Q: What does hybrid DFT (HSE06) give for neutral antisite Bi on the Cu sublattice in BiCuSn in #216 (24-site supercell, all Δμ = 0 relative to the elemental phases) (remark: doubtful: it includes the strain energy of another functional's geometry)?
A: The formation energy E_f is 1.72 eV.

Task: estimate the HSEsol result for the (100) surface of In4GaP3As2 in Imm2 (4.1 Å film).
Answer: EA 3.51 eV

Q: What does DFT (r2SCAN) give for a (010)-oriented Bi2SSe2 surface in #62 (8.1 Å thick film)?
A: The ionization energy is 5.83 eV.

Q: What does DFT (r2SCAN) give for Au-site Ga (next to 2 In, 4 Mg and 3 Y) in Au3InMg2Y3 in #8 (1 in every 9 substituted)?
A: The substitution energy E_sub is 0.69 eV.

Task: estimate the DFT-PBEsol result for a (010)-oriented Br2Yb surface in #58 (16.9 Å thick film).
Answer: surface energy σ 0.28 J/m2

Q: What does DFT-PBEsol give for Cl2F4Rb2W in #12?
A: The compression modulus is 16 GPa.

Q: What does r²SCAN+SOC give for BaCaZn in #107?
A: The E_f is -0.13 eV atom⁻¹.

Task: estimate the MACE-MPA-0 (machine-learned potential) result for ordered LaSe0.5S1.5 in #7.
Answer: transverse acoustic velocity v_T in polycrystalline form 2.627 km/s and θ_D from the mean sound velocity 303.1 K